Within r2SCAN+rVV10, amorphous germanium-antimony-selenium (23 at.% Ge, 11 at.% Sb and 66 at.% Se) (remark: a learned potential made the glass) is found to have a volumetric mass density of 4.402 g/cm³, a Young's modulus of 15.8 GPa, a CN_avg of 2.58, an average bond distance of 2.443 angstrom and an energy of formation of -0.196 eV/atom.

amorphous indium-germanium-selenium (11 at.% In, 26 at.% Ge and 63 at.% Se) was studied in r2SCAN with HSE06's shift (remark: a learned potential made the glass; this method failed a lab check: Tauc gap, between like materials), where its calculated optical gap E_opt from Tauc extrapolation equals 1.48 eV.

Within DFT (r2SCAN), amorphous iron-silicon-boron-phosphorus (57 at.% Fe, 20 at.% Si, 5 at.% B and 18 at.% P) (remark: a learned potential made the glass) is found to have a volumetric mass density of 6.233 g/cm³, a CN_avg of 10.6, an average bond distance of 2.477 angstrom and an energy of formation of -0.0820 eV/atom.

Within r2SCAN with HSE06's shift, amorphous Al55B45 oxynitride with 28% N (remark: a learned potential made the glass) is found to have a calculated optical gap E_opt from Tauc extrapolation of 5.18 eV and a refractive index n at λ = 633 nm of 1.747.

Within DFT (r2SCAN), amorphous Si29.5B9.7Ba3O20.2N37.6 (remark: a learned potential made the glass) is found to have a DC dielectric constant of 6.89.

Within r2SCAN+rVV10, amorphous Si0.337C0.663:H (17 at.% H, 1.859 g/cc) (remark: a learned potential made the glass) is found to have a Young's modulus of 110 GPa, an average bond distance of 1.807 angstrom, an energy of formation of 0.338 eV/atom and a pressure (p) of -3.4 GPa.

amorphous Hf19.6Si14.8Zr2.6O41.6N21.5 was studied in DFT (r2SCAN) (remark: a learned potential made the glass), where its DC dielectric constant equals 15.0.

Within a learned potential, amorphous Ge21.5Ga14S52.2Se12.3 is found to have a volumetric mass density of 3.202 g/cm³, a number density of atoms of 37.22 atoms/nm³ and a ⟨CN⟩ of 2.80.

amorphous Sn51Ga27Si12Zn10 oxide was studied in r2SCAN with HSE06's shift (remark: a learned potential made the glass), where its refractive index n at λ = 633 nm equals 1.950.

Within r2SCAN+rVV10, amorphous N55Si45 at 2.775 g/cm³ (remark: a learned potential made the glass) is found to have a Young's modulus of 230 GPa, an average bond distance of 1.793 angstrom, an energy of formation of -0.976 eV/atom and a pressure (p) of -8.4 GPa.

Within r2SCAN+rVV10, amorphous (Zr0.62Ti0.38)O2 (remark: a learned potential made the glass) is found to have a volumetric mass density of 4.978 g/cm³, a Young's modulus of 139 GPa, a mean number of nearest neighbours around a cation of 6.31, an average bond distance of 2.072 angstrom and an energy of formation of -3.53 eV/atom.

amorphous Sn57Zn25In18 oxide was studied in DFT (r2SCAN) (remark: a learned potential made the glass), where its DC dielectric constant equals 14.6.

amorphous Zr-doped Al2O3 (18 cation % Zr) was studied in r2SCAN+rVV10 (remark: a learned potential made the glass), where its volumetric mass density equals 3.770 g/cm³, its Young's modulus equals 166 GPa, its mean number of nearest neighbours around a cation equals 5.00, its average bond distance equals 1.892 angstrom and its energy of formation equals -3.31 eV/atom.

amorphous Bi-Ta-Hf-Ti-O (cation ratio Bi:Ta:Hf:Ti = 58:19:18:5) was studied in r2SCAN+rVV10 (remark: a learned potential made the glass), where its volumetric mass density equals 8.589 g/cm³, its Young's modulus equals 73.7 GPa, its mean number of nearest neighbours around a cation equals 5.63, its average bond distance equals 2.189 angstrom and its energy of formation equals -2.32 eV/atom.

Within r2SCAN with HSE06's shift, amorphous In-Sn-Si-O (cation ratio In:Sn:Si = 70:25:5) (remark: a learned potential made the glass) is found to have a refractive index n at λ = 633 nm of 2.072.

amorphous Si54N46 at 2.782 g/cm³ was studied in r2SCAN+rVV10 (remark: a learned potential made the glass), where its Young's modulus equals 214 GPa, its CN_avg equals 3.53, its average bond distance equals 1.888 angstrom, its energy of formation equals -0.752 eV/atom and its pressure (p) equals -3.1 GPa.

amorphous iron-cobalt-titanium-phosphorus (46 at.% Fe, 22 at.% Co, 15 at.% Ti and 17 at.% P) was studied in DFT (r2SCAN) (remark: a learned potential made the glass), where its volumetric mass density equals 6.930 g/cm³, its CN_avg equals 12.3, its average bond distance equals 2.597 angstrom and its energy of formation equals -0.246 eV/atom.

Within r2SCAN with HSE06's shift, amorphous Hf-Ta-Al-O (cation ratio Hf:Ta:Al = 52:27:21) (remark: a learned potential made the glass) is found to have a calculated optical gap E_opt from Tauc extrapolation of 5.00 eV and a refractive index n at λ = 633 nm of 2.037.

amorphous Bi58Ta19Ti5Te18 oxide was studied in r2SCAN+rVV10 (remark: a learned potential made the glass), where its volumetric mass density equals 7.810 g/cm³, its Young's modulus equals 56.5 GPa, its mean number of nearest neighbours around a cation equals 5.40, its average bond distance equals 2.188 angstrom and its energy of formation equals -1.83 eV/atom.

Within r2SCAN with HSE06's shift, amorphous Hf-Y-Ta-O (cation ratio Hf:Y:Ta = 45:31:24) (remark: a learned potential made the glass) is found to have a calculated optical gap E_opt from Tauc extrapolation of 5.02 eV and a refractive index n at λ = 633 nm of 2.087.

Within r2SCAN+rVV10, amorphous Zr-Ta-Hf-O (cation ratio Zr:Ta:Hf = 48:42:10) (remark: a learned potential made the glass) is found to have a volumetric mass density of 7.149 g/cm³, a Young's modulus of 125 GPa, a mean number of nearest neighbours around a cation of 6.32, an average bond distance of 2.074 angstrom and an energy of formation of -3.38 eV/atom.

amorphous Si24.6Mg6.8Ba4.4Al4O48.2N12.1 was studied in r2SCAN with HSE06's shift (remark: a learned potential made the glass), where its calculated optical gap E_opt from Tauc extrapolation equals 5.19 eV and its refractive index n at λ = 633 nm equals 1.666.

Within hybrid DFT (HSE06), amorphous Ge19Se54.3Te26.7 (remark: a learned potential made the glass) is found to have a calculated E_g (without band tails) of 1.90 eV.

amorphous indium-arsenic-tellurium-selenium (8 at.% In, 20 at.% As, 26 at.% Te and 46 at.% Se) was studied in r2SCAN with HSE06's shift (remark: a learned potential made the glass; this method failed a lab check: Tauc gap, between like materials), where its calculated optical gap E_opt from Tauc extrapolation equals 1.07 eV.

Within a learned potential, amorphous germanium-arsenic-tellurium-sulfur (18 at.% Ge, 41 at.% As, 5.7 at.% Te and 35.3 at.% S) is found to have a volumetric mass density of 3.729 g/cm³, a number density of atoms of 35.97 atoms/nm³ and a ⟨CN⟩ of 2.779.

Within hybrid DFT (HSE06), amorphous As27Ge14Te48.4Se10.6 (remark: a learned potential made the glass) is found to have a calculated E_g (without band tails) of 1.39 eV.

Within DFT (r2SCAN), amorphous Sn48Ga29In23 oxide (remark: a learned potential made the glass) is found to have a DC dielectric constant of 14.9.

Within r2SCAN+rVV10, amorphous germanium-antimony-tellurium-selenium (9 at.% Ge, 55 at.% Sb, 8 at.% Te and 28 at.% Se) (remark: a learned potential made the glass) is found to have a volumetric mass density of 5.627 g/cm³, a Young's modulus of 26.4 GPa, a CN_avg of 2.84, an average bond distance of 2.746 angstrom and an energy of formation of -0.0216 eV/atom.

amorphous In-Sn-Si-O (cation ratio In:Sn:Si = 56:26:18) was studied in r2SCAN with HSE06's shift (remark: a learned potential made the glass), where its calculated optical gap E_opt from Tauc extrapolation equals 2.63 eV and its refractive index n at λ = 633 nm equals 1.975.

Within r2SCAN with HSE06's shift, amorphous Hf-Zn-O (cation ratio Hf:Zn = 70:30) (remark: a learned potential made the glass) is found to have a calculated optical gap E_opt from Tauc extrapolation of 4.99 eV and a refractive index n at λ = 633 nm of 2.062.

amorphous Ta-Al-Ge-O (cation ratio Ta:Al:Ge = 59:28:13) was studied in r2SCAN with HSE06's shift (remark: a learned potential made the glass), where its calculated optical gap E_opt from Tauc extrapolation equals 4.97 eV and its refractive index n at λ = 633 nm equals 1.917.

amorphous Ga-doped SnO2 (21 cation % Ga) was studied in DFT (r2SCAN) (remark: a learned potential made the glass), where its DC dielectric constant equals 13.4.